Simulation summary

At the r2SCAN+rVV10 level, polar orthorhombic (Pca21) Hf0.5Zr0.5O2 with Sc on 12.5% of the cation sites and Nb on 12.5% of the cation sites (stress-free, one quasi-random Hf12Zr12Sc4Nb4O64 cell, uniform polarization reversal with oxygen crossing the cation planes, through Pbcm) (remark: this method missed its lab check; real films switch at far lower fields) shows an intrinsic coercive field from the maximum slope of the switching path, forward of 15.8 MV/cm and an E_c,int from the path's maximum slope, backward direction of 15.3 MV/cm.
At the r2SCAN+rVV10 level, the etch step *Zr + *OH + HF(g) + HF(g) → *Zr-F + HF(g) + H2O(g) (HF turning OH into H2O, with a second HF as the proton's relay) on hydroxylated monoclinic ZrO2(-111), with 4.5 bridging OH per nm² (1.33 nm² cell) shows a product-state length of the new Zr-F bond of 1.98 Å.
According to rev-vdW-DF2//r2SCAN+rVV10, the reaction AlI2* + F* → Al vacancy + AlFI2(g) at a top Al atom (originally bonded to 5 F) on α-AlF3(01-12) (CN = 5 site) (1.92 nm² cell) (remark: not checked against measurements; a state may be metastable) has a desorption energy of the volatile etch product of 3.21 eV.
According to B2GP-PLYP-D3(BJ)//ωB97X-D3(BJ), the gas-phase dissociative electron attachment e⁻ + GaMe2(OMe) → GaMe(OMe)⁻ + CH3 (remark: not checked against measurements) has a thermochemical reaction threshold ΔE(0 K) of 1.74 eV.
According to r2SCAN+rVV10, the CF/Ge(100) adsorption system, bare p(2×2) substrate with buckled dimers (coverage 0.78 per nm², intact) (remark: this method missed its lab check; at best metastable, as a reacted form is lower in r2SCAN+rVV10) has an E_ads (negative for stable adsorption) of -2.65 eV.
At the HSE06+rVV10 on r2SCAN+rVV10 geometries level, one W atom on free-standing monolayer h-BN with a single B vacancy, at 2% biaxial tension (remark: not checked against measurements; assumes that the spin changes freely; leaving the opening costs more) shows a cross-layer diffusion barrier starting at the landing site of 1.13 eV.
At the r2SCAN level, Ge substituting for C (Ge_C) in 3C-SiC (remark: the spin is unsure) shows a no. of unpaired electrons for defect charge +1 of 1, a no. of unpaired electrons for defect charge 0 of 0.0 and an on-site magnetic moment of Ge in the +1 charge state, integrated over the PAW sphere of 0.18 μ_B.
According to rev-vdW-DF2, SiH3 surface species on an MoSi2(112) slab (tetragonal, Si-terminated) has an adsorbate net charge from Bader charge analysis of 0.05 e, a work function change upon adsorption at one adsorbate per 1.24 nm² of 0.05 eV and a highest harmonic vibrational frequency of the adsorbate of 2142 cm⁻¹.
According to HSE06 ΔSCF on r2SCAN geometries, an In atom (neighbours O at 2.08, 2.12, 2.13, 2.16 and 2.28 Å; nearest metal Ga at 3.09 Å; 2.58 Å from the defect) at interstitial H (charge +1; as a hydroxyl; nearest metals Ga at 2.4 Å, Zn at 2.6 Å, In at 2.6 Å, Ga at 2.7 Å and Zn at 2.9 Å) in amorphous In-Ga-Zn oxide (In:Ga:Zn = 1:3:2) (remark: not checked against measurements; a learned potential made the glass; without the cell's charged background, about 0.2 eV higher per unit of positive charge) has an In 3d chemical shift in binding energy, referenced to the average of all In sites in the defect-free film of 0.45 eV.
At the HSE06 + Boltzmann transport with a constant mean free path level, Pt3Bi2Se2 (platinum bismuth selenide) (I213, #199) (r2SCAN structure) (remark: the same calculation in r2SCAN missed its lab check) shows an effective carrier density derived from the magnitude of the averaged Hall coefficient at 295 K of 2.85 ×10²² cm⁻³ and a Hall mobility per nm of mean free path at 295 K of 0.673 cm2/V·s.
According to rev-vdW-DF2, the reaction Ti(N(CH3)2)2(Cp)* → Ti(N(CH3)2)(Cp)* + N(CH3)2* on N/Ti-terminated TiN(100) (remark: this method missed its lab check) has a forward activation barrier from the adsorbed reactant of 1.32 eV.
At the CCSD(T)//PBE0-D3(BJ) level, the gas-phase reaction PdCp(allyl) + HF → Pd(allyl)F + CpH (remark: not checked against measurements; the saddle lies below the separated products; the barrier from the reactants' complex may be much higher) shows an enthalpy of activation at 298 K (one step, relative to separated reactants) of 57.6 kJ/mol.
At the rev-vdW-DF2 level, the HI adsorbate on the Al/Sc-terminated Al3Sc(111) facet (remark: this method missed its lab check on binding energies) shows an adsorption Gibbs free energy ΔG_ads(T, p) at T = 200 °C and p = 10 Pa, harmonic approximation of 0.51 eV, an adsorption Gibbs free energy ΔG_ads(T, p) at T = 300 °C and p = 10 Pa, harmonic approximation of 0.72 eV and an adsorption Gibbs free energy ΔG_ads(T, p) at T = 400 °C and p = 10 Pa, harmonic approximation of 0.93 eV.
According to ωB97M-V without VV10//ωB97X-D3(BJ), gaseous Ru(chd)(CO) (name: carbonyl(1,3-cyclohexadiene)ruthenium) (remark: not checked against measurements) has a mean static electronic polarizability ⟨α⟩ of 17.1 Å³.
According to LC-ωPBE-D3(BJ)/SMD//B3LYP-D4, the breaking of the Si-O bond in a cluster model of SiO2, SiF3-OSiH3, on reaction with H2F3⁻ in the aqueous phase (3 further explicit waters, etchant at 1 mol/L, associative path) (remark: this method missed its lab check; the change with temperature is unreliable) has a log10 k (Eyring, per bond, k in s⁻¹, 80 °C, 1 M etchant) of 6.4.
According to LC-ωPBE-D3(BJ)/SMD//B3LYP-D4, aqueous-phase Si–O bond scission in the SiO2 cluster model Si(OSiH3)2F-OSiH3 by HF in the presence of acetic acid (3 further explicit waters, etchant at 1 mol/L, its parts already together, associative path) (remark: this method missed its lab check; the change with temperature is unreliable) has a log10 of the per-bond transition state theory rate in s⁻¹ at 80 °C with 1 M preformed etchant complex of 4.0.
According to rev-vdW-DF2, SiIOCH(CH3)2(ads) → SiOCH(CH3)2(ads) + I(ads) on Si-terminated C54-phase TiSi2(111) (remark: not checked against measurements) has a reaction energy E_rxn, non-interacting separate adsorbates of 0.00 eV.
According to r2SCAN + Boltzmann transport with a constant mean free path, V2H (vanadium hydride) (C2/m, #12) (r2SCAN structure, axes b < a < c) (remark: not checked against measurements; the lattice has imaginary phonons at 295 K in one or more functionals) has a Δρ_⊥/ρ_0 (orbital, averaged over three axes, Bλ = 100 T·nm) of 0.60 %, a Δρ_⊥/ρ_0 (orbital, averaged over three axes, Bλ = 1000 T·nm) of 19 %, a longitudinal orbital MR (three-axis average, field × mean free path = 100 T nm) of 0.32 % and a longitudinal orbital MR (three-axis average, field × mean free path = 1000 T nm) of 11 %.
According to PBE0-D3(BJ)//ωB97X-D3(BJ), AlH2⁻ formation by electron attachment to gas-phase AlH2F with loss of a neutral fluorine atom (remark: not checked against measurements) has a thermochemical reaction threshold ΔE(0 K) of 5.53 eV.
At the r2SCAN+rVV10 level, Ca-substituted polar orthorhombic Hf0.5Zr0.5O2 with Ca on 3.12% of cation sites and 1.56% of the O sites vacant to compensate it (stress-free, one quasi-random Zr16Hf15CaO63 cell, lowest unconstrained path found for polarization reversal in 32 formula units) (remark: not checked against measurements) shows an energy barrier to polarisation reversal, ΔE_b of 42.9 meV per formula unit.
According to r2SCAN+rVV10, a shorted capacitor of polar (Pca21) Hf0.5Zr0.5O2 (001) between W(110) electrodes (8 cation planes thick, ordered alloy, at +1% biaxial strain, bcc W strained to fit the film, abrupt single-domain model, polarization counted from cubic fluorite, at the interface that the polarization points toward) (remark: not checked against measurements) has a film–electrode spacing, measured from the outermost cations to the first electrode plane of 2.54 Å, a vertical buckling in the electrode's terminating layer at the interface of 0.33 Å, a net charge of the nearer electrode half by Bader partitioning, normalised to interface area of -0.04 e/nm², a Bader atomic charge averaged over the film's outermost O atoms of -1.26 e and a height of the film's outermost O atom relative to its last cation plane of 0.90 Å.
According to LDA, tetragonal (P42/nmc) HfO2 with Ce on 9.38% of the cation sites (stress-free, one quasi-random Hf29Ce3O64 cell) (remark: the same calculation in r2SCAN+rVV10 missed its lab check; functionals disagree widely) has an orientationally averaged static dielectric constant, clamped cell of 46.1, a lowest principal low-frequency permittivity at constant strain, electronic plus ionic of 21.9, an intermediate principal clamped static permittivity ε^S of 50.0 and a largest principal static relative permittivity ε^S of 66.5.
According to harmonic transition-state theory on rev-vdW-DF2, cleavage of a bond to I in SiI3N(C(CH3)(NCH3))(CH3)* forming SiI2N(C(CH3)(NCH3))(CH3)* and I* on CsCl-type RuSi(110) terminated by a mixed Ru/Si layer (remark: this method missed its lab check on barriers) has a log₁₀(k_−1/s⁻¹), reverse step, per site with θ = 1 for each reacting adsorbate, T = 300 °C of -8.2 and a log10 of the reaction probability per gas-surface collision at 300 °C of 0.0.
At the transition-state theory on optB88-vdW//r2SCAN+rVV10 level, the reaction [C4H10O3P]H* + HfI4 → [C4H10O3P]HfI3* + HI at a full inhibitor layer of butylphosphonic acid (bound by BuPO3H2 → PC4H10O3* + ½ H2; 5.4 per nm²) on clean (110) surface of tungsten (1.48 nm² cell, gas at 10 Pa) (remark: not checked against measurements; from a constrained structure, not a true saddle; with estimated vibrations) shows a k_B T² d ln k/dT for the reaction from the adsorbed state at 250 °C of 4.40 eV, a base-10 logarithm of the unimolecular rate constant from the adsorbed state in s⁻¹ at 250 °C of -30.3 and a log10 of the reactive sticking probability at 250 °C of -41.6.
At the rev-vdW-DF2 level, the reaction Co(tmeda)Cl2* + SiCl3* → Co(tmeda)Cl* + SiCl4* on Si-terminated CoSi2(111) (tmeda: tetramethylethylenediamine) (remark: close to its periodic image, so may depend on the cell's size; further bonds break past the saddle) shows a breaking Co-Cl bond distance at the TS of 3.65 Å, a Cl–Si distance in the transition state, forming bond of 2.84 Å, a modulus of the imaginary harmonic frequency of the transition structure on a rigid slab of 91 cm⁻¹, a net QTAIM charge on the adsorbate in the transition state of -1.12 e and a zero-point vibrational energy correction to the forward reaction barrier of 0.05 eV.
At the PBE0-D3(BJ)//ωB97X-D3(BJ) level, the gas-phase dissociative ionization e⁻ + WF5(NHMe) → WF5 + NHMe⁺ (rearranged) + 2 e⁻ (remark: not checked against measurements) shows a thermochemical reaction threshold ΔE(0 K) of 9.32 eV.
According to r2SCAN, In-substituted wurtzite AlN (50% cation-site substitution) (stress-free, one quasi-random Al24In24N48 cell, single domain) (remark: the same calculation in r2SCAN+rVV10 missed its lab check) has a d33 of 6.1 pm/V, a d31 of -2.8 pm/V, a d15 of -4.9 pm/V and an effective thin-film piezoelectric constant d33,f, clamped in plane, along c of 4.23 pm/V.
According to RPBE//rev-vdW-DF2, the reaction Rh(cod)(Cp)* + O* → Rh(cyclo[CH2CH2CHCHCH2CHCHCH])(Cp)* + OH* on Rh(211) (cod: 1,5-cyclooctadiene) has a transition-state energy relative to the separately adsorbed reactants of 1.34 eV.
At the r2SCAN level, an O atom (bonded to 2 In and 1 Ga; 2.93 Å from the defect) at an O vacancy (charge 0; the missing O was bonded to 2 Ga and 1 Zn; nearest metals Zn at 1.4 Å, Ga at 1.7 Å, Ga at 2.8 Å, Ga at 3.6 Å and In at 3.7 Å) in low-density a-InGaZnO4 model with ρ = 5.24 g·cm⁻³ (remark: not checked against measurements; a learned potential made the glass; with the core hole its sign may differ) shows an initial-state ΔBE(O 1s) vs. the O mean in the defect-free film of -0.17 eV and an O 1s binding energy shift in the initial-state approximation, relative to the same atom without the defect of 0.00 eV.
At the PBEsol level, magnesium- and titanium-codoped wurtzite GaN, with 16.7% and 16.7% of cation sites occupied, respectively (stress-free, one quasi-random Ga32Mg8Ti8N48 cell) (remark: not checked against measurements) shows a longitudinal sound velocity v_33^D of 7.45 km s⁻¹.
According to r2SCAN+rVV10 with HSE06 band edges, B in an interstitial position (B_i) in hexagonal CdS (with the pure elements as reservoirs) (remark: a lower state may be missing; an unsure finite-size correction; not checked against measurements) has an E_form (E_F at midgap) of 2.50 eV and a most stable charge state with the Fermi level at midgap of 3 e.
At the optB88-vdW//rev-vdW-DF2 level, loss of one H atom from adsorbed CH3CHCH2 to the surface, forming CH3CHCH* and H*, on Al-terminated CuAl2(001) (θ phase) (remark: not checked against measurements) shows a reaction energy E_rxn, non-interacting separate adsorbates of -0.01 eV.